Simulation summary

Calculations on monoclinic FeGeS (space group P2_1/c) with r2SCAN, of the electrons alone yield a refr. index of 4.597 and a birefringence of 0.409.

With r2SCAN, of the electrons alone, at long wavelengths, we obtain for monoclinic KSb5S8 (space group Pc) a refr. index of 2.910 and a birefringence of 0.533.

Calculations on rhombohedral Bi2TeF4 (space group R-3m) with r2SCAN, of the electrons alone, at long wavelengths yield a refr. index of 2.865 and a birefringence of 0.183.

With LDA, of the electrons alone, at long wavelengths, we obtain for Al(SCN)S (space group P21/m) a refr. index of 2.250 and a birefringence of 0.605.

With r2SCAN, of the electrons alone, at long wavelengths, we obtain for zinc-blende CdTe (space group F-43m) a refr. index of 2.743 and a birefringence of 0.000. Experiment gives CdTe (F-43m) a refractive index of 2.67 (below the gap).

With r2SCAN, of the electrons alone, at long wavelengths, we obtain for α-BiB3O6 a refr. index of 1.820 and a birefringence of 0.166. In experiments on it, the refractive index is 1.919 (single crystal, greatest principal value).

With r2SCAN, of the electrons alone, at long wavelengths, we obtain for cubic ZnLi2Ge (space group F-43m) a refr. index of 4.650 and a birefringence of 0.000.

Calculations on tetragonal NaSi2BO6 (space group P4_3) with r2SCAN, of the electrons alone, at long wavelengths yield a refr. index of 1.557 and a birefringence of 0.000.

With r2SCAN, of the electrons alone, at long wavelengths, we obtain for tetragonal ZrLu2H2O4 (space group I4/mmm) a refr. index of 2.195 and a birefringence of 0.119.

With r2SCAN, of the electrons alone, we obtain for hexagonal ZnKAs (space group P6_3/mmc) a refr. index of 2.891 and a birefringence of 1.157.

Calculations on Cs3PO4 (space group I-42m) with r2SCAN, of the electrons alone, at long wavelengths yield a refr. index of 1.633 and a birefringence of 0.002.

With r2SCAN, of the electrons alone, at long wavelengths, we obtain for rhombohedral TaLiF6 (space group R-3) a refr. index of 1.457 and a birefringence of 0.001.

Calculations on orthorhombic Sr2Si (space group Pnma) with r2SCAN, of the electrons alone, at long wavelengths yield a refr. index of 3.530 and a birefringence of 0.104.

With r2SCAN, of the electrons alone, at long wavelengths, we obtain for orthorhombic LaBa2CsO4 (space group Cmmm) a refr. index of 1.968 and a birefringence of 0.025.

With r2SCAN, of the electrons alone, at long wavelengths, we obtain for tetragonal Al2HgS4 (space group I-4) a refr. index of 2.295 and a birefringence of 0.088.

Calculations on orthorhombic PbBi2O6Te (space group Cmc2_1) with r2SCAN, of the electrons alone, at long wavelengths yield a refr. index of 2.396 and a birefringence of 0.054.

Calculations on tetragonal CdRb2F4 (space group I4/mmm) with r2SCAN, of the electrons alone, at long wavelengths yield a refr. index of 1.468 and a birefringence of 0.002.

With r2SCAN, of the electrons alone, at long wavelengths, we obtain for tetragonal InAgGeS4 (space group I-4) a refr. index of 2.463 and a birefringence of 0.020.

With r2SCAN, of the electrons alone, at long wavelengths, we obtain for Sc2Mo3O12 (space group Ia-3d) a refr. index of 1.825 and a birefringence of 0.000.

With r2SCAN, of the electrons alone, at long wavelengths, we obtain for tetragonal AlNaSiS4 (space group I-4) a refr. index of 1.985 and a birefringence of 0.015.

Calculations on orthorhombic Ge3TeS2 (space group Pnma) with r2SCAN, of the electrons alone, at long wavelengths yield a refr. index of 3.243 and a birefringence of 0.382.

Calculations on tetragonal NaN3 (space group I4/mcm) with r2SCAN, of the electrons alone, at long wavelengths yield a refr. index of 1.645 and a birefringence of 0.295. Measurements on NaN3 (R-3m) find a refractive index of 1.38 (in the basal plane) and a size of the birefringence of 0.36 (at 589 nm).

With r2SCAN, of the electrons alone, at long wavelengths, we obtain for orthorhombic B2O3 (space group Fdd2) a refr. index of 1.561 and a birefringence of 0.184. In experiments on B2O3 (amorphous), the refractive index is 1.465 (at 546.1 nm, 293 K). In experiments on B2O3 (hexagonal, P3121), the size of the birefringence is 0.033.

Calculations on monoclinic Nb3NaO8 (space group Cm) with r2SCAN, of the electrons alone, at long wavelengths yield a refr. index of 2.201 and a birefringence of 0.085.

Calculations on trigonal NiNa2F6 (space group P321) with r2SCAN, of the electrons alone, at long wavelengths yield a refr. index of 1.510 and a birefringence of 0.030.

Calculations on rhombohedral Ca3B2N4 (space group R-3) with r2SCAN, of the electrons alone, at long wavelengths yield a refr. index of 2.009 and a birefringence of 0.018.

With r2SCAN, of the electrons alone, at long wavelengths, we obtain for orthorhombic LuBF6 (space group Pnma) a refr. index of 1.422 and a birefringence of 0.045.

With r2SCAN, of the electrons alone, at long wavelengths, we obtain for tetragonal BiAcO2Se (space group I4mm) a refr. index of 2.710 and a birefringence of 0.233.

Calculations on BaHAsO3 (space group P21/m) with r2SCAN, of the electrons alone, at long wavelengths yield a refr. index of 1.843 and a birefringence of 0.051.

With r2SCAN, of the electrons alone, at long wavelengths, we obtain for monoclinic In2Ca3N4 (space group C2/c) a refr. index of 2.543 and a birefringence of 0.124.

Calculations on rhombohedral Pb2NaRbTe3 (space group R3m) with r2SCAN, of the electrons alone yield a refr. index of 3.053 and a birefringence of 0.801.

Calculations on Ba2HfZrO6 (space group P4/mmm) with r2SCAN, of the electrons alone, at long wavelengths yield a refr. index of 2.100 and a birefringence of 0.001.